{"formula": "isolated slab with 6 metal-atom layers built from bulk P42/nmc ZrO2 in the (101) orientation", "case": "indexed on a 3.6 × 3.6 × 5.2 Å cell, with 2 H2O taken up on each face, doped with 1 Al for Zr and 1 interstitial H per 45 Å² cell, dopants in the outermost cation layer", "xc": "LDA on r2SCAN+rVV10 geometries", "remark": "not checked against measurements", "Al dopant formation energy with α-Al2O3 and H2O as sources and monoclinic ZrO2 as sink [eV per Al]": -0.943}
{"formula": "free-standing wurtzite (P6_3mc) GaN(0001) slab with 7 cation layers", "case": "2×2 cell, 3 OH⁻ on the positive face and 3 H⁺ on the negative face, 1 Al substituting Ga per 35 Å² cell, dopants in the middle layers", "xc": "LDA on r2SCAN+rVV10 geometries", "remark": "not checked against measurements", "solution energy (taking up wurtzite AlN and giving off wurtzite GaN) [eV per Al]": 0.067}
{"formula": "M-phase (P21/c) HfO2 (-111) film with 6 layers of metal ions and vacuum on both sides", "case": "2 H2O adsorbed per face, 2 Al for Hf and 1 O vacancy per 44 Å² cell, dopants in the outermost cation layer", "xc": "PBEsol on r2SCAN+rVV10 geometries", "remark": "not checked against measurements; includes a lasting rearrangement of the host", "solution energy relative to corundum and monoclinic HfO2 [eV per Al]": 0.422}